Computed values

Task: estimate the RPBE//r2SCAN+rVV10 result for the reaction O(surface) + H2S(g) → S(surface) + H2O(g) on monoclinic HfO<sub>2</sub> with 10.7 S-for-O substitutions per nm² on its originally clean (-111) facet (in-plane supercell area: 1.31 nm2) (remark: not checked against measurements; a rebuilt layer, which a real surface needn't reach).
Answer: mean reaction energy between zero coverage and this coverage 0.59 eV and mean reaction energy between 6.9 nm⁻² and this coverage 1.06 eV

Q: What does r2SCAN ΔSCF on r2SCAN+rVV10 geometries give for a Cl atom (in ClZr; bonded to Zr) of the adsorbed product of the step O-H* + (O)2ZrCl2* → (O)3ZrCl* + HCl (earlier: ZrCl4 binds at O-H and loses Cl as HCl, then the grafted group loses Cl as HCl to another O-H) on amorphous SiO<sub>2</sub> with 4.1 OH groups/nm² (areal coverage of 0.69 per square nanometer) (remark: not checked against measurements; one small patch, and a learned potential made the glass; the surface is metastable, as it has a lower form; the product may have lower forms)?
A: The Cl 2p3/2 core-level shift with respect to Zr-bound Cl in gaseous ZrCl<sub>4</sub> is -0.96 eV, the Cl 2p3/2 XPS shift due to initial-state effects, relative to Zr-bound Cl in ZrCl<sub>4</sub> vapor is -0.51 eV and the electronic relaxation part of the chlorine 2p3/2 XPS shift, referenced to Cl attached to Zr in ZrCl<sub>4</sub> vapour is -0.45 eV.

Task: estimate the r2SCAN ΔSCF on r2SCAN+rVV10 geometries result for a Si atom (in C3H9Si; bonded to 3 C, and to O of the surface) of the adsorbed product of the step O-H* + SiMe3(NMe2) → O-SiMe3* + HNMe2 on surface-hydroxylated bixbyite-structured Y<sub>2</sub>O<sub>3</sub>(111) bearing 3.1 bridge-bonded OH per nm² (areal coverage of 0.52 per square nanometer) (remark: not checked against measurements; the product may have lower forms).
Answer: Si 2p3/2 binding energy minus that of Si coordinated by one N and 3 C in gas-phase N-(trimethylsilyl)dimethylamine -0.95 eV, initial-state part of the Si 2p3/2 shift (relative to Si bonded to N and 3 C in gaseous SiMe3(NMe2)) -0.09 eV and final-state (screening) part of the Si 2p3/2 shift (relative to Si bonded to N and 3 C in gaseous SiMe3(NMe2)) -0.86 eV

Task: estimate the DFT (r2SCAN) result for an O vacancy with added F near the interface of Al2O3 on As-terminated In0.5Ga0.5As(001) (1.0 Å into the amorphous Al2O3 from interface 1, the upper As-terminated (001) face of In0.5Ga0.5As against Al2O3) (remark: one site in one model; includes a wider rearrangement of the stack; not checked against measurements).
Answer: reaction energy ΔE of passivation by atom exchange with F<sub>2</sub> molecules, for a Fermi level in the middle of the In<sub>0.5</sub>Ga<sub>0.5</sub>As band gap (ΔE < 0 if exothermic) -4.18 eV and passivation reaction energy (negative if exothermic) from HF, releasing 1/2 H2 (Fermi level at mid-gap of In0.5Ga0.5As) -1.36 eV

Task: estimate the HISS result for K<sub>Ga</sub> in GaN (N↑ − N↓ equivalent to 1 μB at q = -1 and 0 μB at q = -2) (remark: from an extrapolated curve; such barriers missed their lab check, and real ones can be far lower).
Answer: classical activation energy for hole capture at charge -2, from the CC diagram 0.71 eV

Q: What does HSE06 on r2SCAN geometries give for the intrinsic stacking fault on (111) in AlAs (F-43m) (with 2×10²⁰ free electrons per cm³) (remark: not checked against measurements)?
A: The planar fault energy is 28.9 mJ/m².

Task: estimate the r2SCAN+rVV10//rev-vdW-DF2 result for atomic I adsorbate on the CoSi<sub>2</sub>(111) surface with Si termination (remark: the same calculation in rev-vdW-DF2 missed its lab check on binding energies).
Answer: harmonic-oscillator adsorption free energy at 10 Pa, 200 °C -1.66 eV, harmonic-oscillator adsorption free energy at 10 Pa, 300 °C -1.45 eV and harmonic-oscillator adsorption free energy at 10 Pa, 400 °C -1.25 eV

Q: What does HSE06 on r2SCAN geometries give for an O atom (bonded to 1 Ga and 3 Zn; 3.98 Å from the defect) at interstitial H (charge -1; as H on metal; nearest metals Zn at 1.7 Å, In at 1.9 Å, Ga at 2.9 Å, In at 3.1 Å and Ga at 3.5 Å) in amorphous InGaZnO4 (cooled at 270 K/ps) (remark: such values missed their lab check; a learned potential made the glass; usually not the lowest form at this charge; includes a lasting rearrangement of the glass)?
A: The ¹⁷O quadrupole coupling C_Q (eQV_zz/h) is -3.31 MHz.

Task: estimate the rev-vdW-DF2//r2SCAN+rVV10 result for tricarbonyl(trimethylenemethane)ruthenium adsorbed on a full inhibitor layer of (dimethylamino)trimethylsilane (bound by SiMe3(NMe2) + H* → SiC3H9* + C2H7N; 3.4 per nm²), less one molecule per cell, on amorphous TiO2 with 4.1 OH per nm² (1.46 nm² cell) (remark: not checked against measurements; one patch of a glass that a learned potential made).
Answer: molecular ΔE<sub>ads</sub> (negative for binding) -0.52 eV

Task: estimate the DFT-PBEsol result for randomly distributed N vacancies in trigonal Ta<sub>2</sub>N (P-3m1) (3.0 defects per 100 lattice sites, i.e. 9% of the N sublattice).
Answer: electronic density of states at the Fermi energy, N(E<sub>F</sub>) 0.44 states/(eV atom)

Task: estimate the DD-r2SCAN + one-dimensional multiphonon theory with HSE06 coupling result for Sn on Si's site next to interstitial H in diamond cubic Si (Fd-3m) (net spin 1 μB at charge 0 and 0 μB at charge -1) (remark: one charge is never the lowest (negative U); from an extrapolated curve; other routes probably dominate; such values missed their lab check badly, and real capture can be far faster).
Answer: hole capture cross-section σ<sub>p</sub> at 300 K via direct multiphonon emission, defect charge q = -1 before capture 1.2e-23 cm²

Task: estimate the DFT (r2SCAN) result for V_Si on the Hf/Si-terminated (110) surface of FeB-type HfSi (ideal, unreconstructed surface) (remark: this method missed its lab check on pure metals' adatoms; a lower path may exist; uses lower magnetic states in which it wasn't relaxed; another, rearranged cut of this plane is lower; this ideal face wouldn't be stable in equilibrium).
Answer: hopping barrier along [001] 2.56 eV, activation energy Q for [001] diffusion, formation plus migration, at exact stoichiometry and 300 °C 4.80 eV, migration barrier across [001] 2.71 eV and sum of formation and migration energies for diffusion across [001], stoichiometric composition at 300 °C 4.95 eV

Task: estimate the HSE06 on r2SCAN geometries result for a Zn atom (bonded to 4 O; 3.68 Å from the defect) at interstitial H (charge -1; as H on metal; nearest metals Zn at 1.7 Å, Zn at 1.7 Å, In at 2.8 Å, Ga at 3.0 Å and Zn at 3.4 Å) in non-crystalline In–Ga–Zn oxide with [In]:[Ga]:[Zn] = 1:1:4 (remark: such values missed their lab check; a learned potential made the glass; usually not the lowest form at this charge).
Answer: zinc-67 quadrupolar coupling C_Q -17.0 MHz

Q: What does B2GP-PLYP-D3(BJ)//ωB97X-D3(BJ) give for gas-phase dissociative attachment (e + Sc(NH<sub>2</sub>)<sub>2</sub> → NH<sub>2</sub>⁻ + Sc(NH<sub>2</sub>)) (remark: not checked against measurements; spin-contaminated)?
A: The thermodynamic energy threshold E<sub>thr</sub> at 0 K is 3.30 eV.

Task: estimate the DLPNO-CCSD(T)/CBS//B3LYP-D4 plus ωB97M-V/SMD solvation with no outer waters and a literature proton hydration energy result for the aqueous deprotonation with ligand loss [Cu(C<sub>2</sub>H<sub>7</sub>NO)(H<sub>2</sub>O)<sub>2</sub>]⁺ → [Cu(C<sub>2</sub>H<sub>7</sub>NO)(OH)] + H<sub>2</sub>O + H⁺ (ligand, in any protonation state: ethanolamine) (remark: the same calculation in ωB97M-V/SMD missed its lab check; the method's mean absolute error on like measurements is 4.4 log units).
Answer: −log K<sub>a</sub> at 25 °C 4.7

Task: estimate the DFT-PBEsol result for the 180° domain wall on (21-30) in wurtzite CuI (an IDB* with a kink every 2½ cells, whose step moves those kinks) (remark: not checked against measurements).
Answer: polarization jump across the domain wall 53.7 μC cm⁻²

Q: What does ωB97M-V//ωB97X-D3(BJ) give for the gas-phase dissociation GaMe2(NHMe)⁺ → GaMe(NHMe) + CH3⁺ (remark: not checked against measurements)?
A: The ΔE of dissociation at 0 K is 5.15 eV.

Task: estimate the RPBE//rev-vdW-DF2 result for CH<sub>3</sub>C(CH<sub>3</sub>)CH<sub>3</sub>* → CH<sub>3</sub>CCH<sub>3</sub>* + CH<sub>3</sub>* on N/Ti-terminated TiN(100).
Answer: barrier height from the adsorbed reactant to the transition state 2.15 eV

Task: estimate the transition-state theory on r2SCAN+rVV10 result for tetrakis(dimethylamido)hafnium adsorbed on a full inhibitor layer of acetic acid (bound by AcOH + OH* → C2H3O2* + H2O; 4.1 per nm²) on amorphous MoO<sub>3</sub> with 4.1 OH/nm² (model of the native oxide on Mo) (surface cell area 1.46 nm², p = 10 Pa) (remark: not checked against measurements; a structure isn't fully relaxed; includes a rearrangement of the surface; one patch of a glass that a learned potential made; the reference layer relaxed to a lower form; with estimated vibrations).
Answer: log10 of the equilibrium fractional coverage of the molecular (non-dissociated) precursor state at 250 °C, ignoring its reactions -1.1

Q: What does scalar-relativistic LDA give for an isolated neutral Al–Sr atom pair (collision: head-on, energy: CM frame, electronic state: lowest found) (remark: not checked against measurements)?
A: The minimum interatomic separation R<sub>min</sub> in a collision at 1000 eV is 0.504 Å and the minimum interatomic separation R<sub>min</sub> in a collision at 3000 eV is 0.3289 Å.

Q: What does ωB97M(2)//PBE0-D3(BJ) give for the gas-phase reaction NI3 → NI2 + I (remark: not checked against measurements)?
A: The BDE at 298 K is 104.5 kJ mol⁻¹.

Q: What does r2SCAN-D4/SMD//B3LYP-D4 give for the Al–F bond-breaking reaction of AlF<sub>2</sub>(H<sub>2</sub>O)<sub>3</sub>-F with HF in water (explicit solvation by 3 further H2O, 1 mol dm⁻³ etchant, mechanism in which the metal first coordinates the new ligand) (remark: this method missed its lab check; ωB97M-V's barriers on metals are below measured ones)?
A: The free energy of activation ΔG<sub>act</sub> (25 °C, max. rise from reactants or any prior minimum) is 33.1 kJ mol⁻¹ and the log10(k<sub>Eyring</sub>/s⁻¹) per bond at 25 °C with 1 mol/L etchant is 7.0.

Task: estimate the r2SCAN-D4//PBE0-D3(BJ) result for the gas-phase reaction TiCp2Cl2 + NH3 → TiCp2Cl(NH2) + HCl (remark: not checked against measurements).
Answer: ΔH_298K for the reaction 82.6 kJ mol⁻¹

Q: What does harmonic transition-state theory on r2SCAN+rVV10//rev-vdW-DF2 give for dissociation of adsorbed CH<sub>3</sub>C(CH<sub>2</sub>)NC(CH<sub>3</sub>)NC(CH<sub>3</sub>)CH<sub>3</sub> into adsorbed CH<sub>3</sub>C(CH<sub>2</sub>)NC(CH<sub>3</sub>)NC(CH<sub>2</sub>)CH<sub>3</sub> and an adsorbed H atom on Ni-terminated δ-Ni<sub>2</sub>Si(100) (axes b < a < c) (remark: the same calculation in rev-vdW-DF2 missed its lab check on barriers)?
A: The log10 k<sub>fwd</sub> (s⁻¹) at 200 °C is 10.4, the log10 k<sub>fwd</sub> (s⁻¹) at 300 °C is 10.9, the log10 k<sub>fwd</sub> (s⁻¹) at 400 °C is 11.2, the log10 of the reverse rate constant in s⁻¹ at 300 °C, per site at unit coverages is 7.3 and the log10 γ at 300 °C, γ = reaction probability per gas-surface collision is 0.0.